First-principles data

ωB97X-D3(BJ) run on gas-phase activation of CH3OH by Rh(Me-amd)(CO)2 to give the oxidative addition product RhH(Me-amd)(CH3O)(CO)2, Me-amd: N,N'-dimethylacetamidinate (remark: a species has a lower, rearranged form) finished: q_Hirshfeld(Rh) in the product = 0.42 e